DFT results

Crystal	Symmetry	Case	Method	Result
Si	Fd-3m	under a constant hydrostatic tension of 2 GPa, in tension along [100], other stresses relaxed, stress and strain counted from the hydrostatic state	r2SCAN	transverse strain (perpendicular to the load and to [010], at 15% tensile strain) -2.4 %; transverse strain (perpendicular to the load and to [010], at 17.5% tensile strain) -2.6 %; transverse strain (perpendicular to the load and to [010], at 20% tensile strain) -2.7 %; transverse strain (perpendicular to the load and to [010], at 22.5% tensile strain) -2.8 %; transverse strain (perpendicular to the load and to [010], at 25% tensile strain) -3.0 %; transverse strain (perpendicular to the load and to [010], at 27.5% tensile strain) -3.4 %
Ge (germanium)	Fd-3m, No. 227	tensile axis ∥ [211], all other σ<sub>ij</sub> = 0	r2SCAN	transverse strain (perpendicular to the load and to [01-1], at 15% tensile strain) -2.2 %; transverse strain (perpendicular to the load and to [01-1], at 17.5% tensile strain) -2.6 %; transverse strain (perpendicular to the load and to [01-1], at 20% tensile strain) -2.9 %; transverse strain (perpendicular to the load and to [01-1], at 22.5% tensile strain) -3.3 %
GaN (gallium(III) nitride)	P6<sub>3</sub>mc, No. 186	ordered alloy with aluminum at a site fraction x = 1/4 on the gallium sublattice, wurtzite phase, neutral Ga<sub>3</sub>AlN<sub>4</sub> cell with P3m1 symmetry, Al ordered in complete (0001) layers, under uniaxial tensile stress along [0001]	r2SCAN	transverse strain (along [2-1-10], at 14% tensile strain) -1.3 %; transverse strain (along [2-1-10], at 14.5% tensile strain) -1.2 %; transverse strain (along [2-1-10], at 15% tensile strain) -1.2 %; transverse strain (along [2-1-10], at 15.6% tensile strain) -1.2 %; transverse strain (along [2-1-10], at 16.2% tensile strain) -1.1 %; transverse strain (along [2-1-10], at 17.5% tensile strain) -0.9 %
AlN (aluminum nitride)	P6<sub>3</sub>mc, No. 186	ordered alloy with beryllium at a site fraction x = 1/8 on the aluminum sublattice, wurtzite phase, neutral Al<sub>7</sub>BeN<sub>8</sub> cell with P3m1 symmetry, under uniaxial tensile stress in the [0001] direction	r2SCAN	transverse strain (along [2-1-10], at 11.2% tensile strain) -1.9 %
TiN (titanium mononitride)	Fm-3m, No. 225	uniaxial tension along [111] superimposed on a constant hydrostatic pressure of 4 GPa, other stress components relaxed, stress and strain relative to the hydrostatic state	r2SCAN	transverse strain (along [1-10], at 15% tensile strain) -2.8 %
GaAs (gallium(III) arsenide)	F-43m, No. 216	ordered alloy with scandium at a site fraction x = 1/8 on the gallium sublattice, charge-neutral Ga<sub>7</sub>ScAs<sub>8</sub> cell with F-43m symmetry, under [111] uniaxial tensile stress, remaining stresses zero	r2SCAN	transverse strain (perpendicular to the load and to [1-10], at 14.1% tensile strain) -2.2 %; transverse strain (perpendicular to the load and to [1-10], at 15% tensile strain) -2.3 %; transverse strain (perpendicular to the load and to [1-10], at 15.6% tensile strain) -2.3 %; transverse strain (perpendicular to the load and to [1-10], at 16.2% tensile strain) -2.3 %; transverse strain (perpendicular to the load and to [1-10], at 17.5% tensile strain) -2.3 %
Al	Fm-3m	under a constant hydrostatic tension of 2 GPa, in tension along [100], other stresses relaxed, stress and strain counted from the hydrostatic state	r2SCAN	transverse strain (perpendicular to the load and to [010], at 15% tensile strain) -3.0 %; transverse strain (perpendicular to the load and to [010], at 17.5% tensile strain) -3.3 %
C	Fd-3m	in compression along [110], other stresses relaxed	r2SCAN	transverse strain (along [001], at 0.8% compressive strain) 0.1 %; transverse strain (along [001], at 2% compressive strain) 0.2 %; transverse strain (along [001], at 4% compressive strain) 0.5 %; transverse strain (along [001], at 6% compressive strain) 0.7 %; transverse strain (along [001], at 8% compressive strain) 0.9 %; transverse strain (along [001], at 10% compressive strain) 1.2 %